Computed values

the Fe-Co-Al compound FeCo₃Al₂ (space group P4/mmm) was studied in r²SCAN-L (remark: doubtful: it includes the strain energy of another functional's geometry), where its ΔHf equals -0.45 eV/atom.

ordered Cs₁.₅Rb₀.₅KAs (space group P3m1) was studied in OFR2 (remark: doubtful: it includes the strain energy of another functional's geometry), where its ΔHf equals -0.37 eV/atom.

Within WC, Rb6TeSe5 (space group P31m) (remark: doubtful: it includes the strain energy of another functional's geometry) is found to have a ΔHf of -1.01 eV/atom.

galena (PbS) was studied in HSE06 hybrid DFT, where its ΔHf equals -0.55 eV/atom. Measurements on it find a formation enthalpy of -24 kcal/mol (galena, 298 K).

Within r2SCAN meta-GGA, the Fe-Rh-Pt compound FeRhPt (space group I4mm) (remark: not the ground state; doubtful) is found to have a ΔHf of -0.19 eV/atom.

Within MACE-MPA-0 (machine-learned potential), Pb₂CdSnSe₄ (lead cadmium tin selenide) (space group P2/m) is found to have a ΔHf of -0.51 eV/atom.

the Hf-Ti-Rh compound Hf₂Ti₃Rh (space group R3̄m) was studied in DFT (PBEsol), where its ΔHf equals -0.36 eV/atom.

TaPtSe₃Te (space group P3m1) was studied in WC (remark: doubtful: it includes the strain energy of another functional's geometry), where its ΔHf equals -0.46 eV/atom.

the Ti-Pb compound Ti₂Pb (space group Cmcm) was studied in HSE06 hybrid DFT (remark: doubtful: it includes the strain energy of another functional's geometry), where its ΔHf equals -0.06 eV/atom.

Within DFT (PBEsol), MoP₂ (molybdenum phosphide) (space group Cmc2₁) is found to have a ΔHf of -0.63 eV/atom.

ordered MoAs₀.₅P₀.₅ (space group Pmm2) (1/1 superlattice) was studied in OFR2 (remark: doubtful: it includes the strain energy of another functional's geometry), where its ΔHf equals -0.47 eV/atom.

ordered Hf₀.₅Zr₀.₅NiAuAl (space group P3m1) (1/1 superlattice) was studied in DFT-LDA (remark: doubtful: it includes the strain energy of another functional's geometry), where its ΔHf equals -0.65 eV/atom.

the Au-In-Sn compound Au₂InSn (space group P6̄m2) (1/1 superlattice) was studied in r²SCAN+D3(BJ)-ATM, where its ΔHf equals -0.22 eV/atom.

Within r2SCAN meta-GGA, Li₂SiTe₃ (space group Imm2) is found to have a ΔHf of -0.62 eV/atom.

Pt₃PdCoNiSi₆ (space group Pm) was studied in OFR2 (remark: doubtful: it includes the strain energy of another functional's geometry), where its ΔHf equals -0.50 eV/atom.

Within optB88-vdW, ordered HfRuSi₀.₅Ge₀.₅ (space group P6̄m2) (1/1 superlattice) is found to have a ΔHf of -0.55 eV/atom.

the Ti-Pt compound Ti₃Pt (space group Pm3̄m) was studied in MS2 (remark: doubtful: it includes the strain energy of another functional's geometry), where its ΔHf equals -0.49 eV/atom.

Within AM05, BaPt₂CuAgAu (space group Cccm) (1/1 superlattice) (remark: doubtful: it includes the strain energy of another functional's geometry) is found to have a ΔHf of -0.28 eV/atom.

the Ba-Co-Rh-Pb compound Ba₂Co₃Rh₃Pb₄ (space group P6/mmm) (2/2 superlattice) was studied in PET-OMat-S (machine-learned potential), where its ΔHf equals 0.07 eV/atom.

Within r2SCAN meta-GGA, the Cr-Mn-In compound Cr₂Mn₃In (space group P4/mmm) is found to have a ΔHf of 0.42 eV/atom.

Bi2TaVO8 (space group P2/c) (2 + 2 superlattice) was studied in DFT (PBEsol), where its ΔHf equals -2.08 eV/atom.

Within OFR2, GePoS (space group P21/m) (remark: doubtful: it includes the strain energy of another functional's geometry) is found to have a ΔHf of -0.02 eV/atom.

Within r²SCAN+D3(BJ), LaZrScSi (lanthanum zirconium scandium silicide) (space group Amm2) (1/1 superlattice) (remark: doubtful: it includes the strain energy of another functional's geometry) is found to have a ΔHf of -0.47 eV/atom.

Within rev-vdW-DF2, ordered GaTe₀.₂₅Se₀.₂₅S₀.₅ (space group P3m1) (1/1 superlattice) is found to have a ΔHf of -0.54 eV/atom.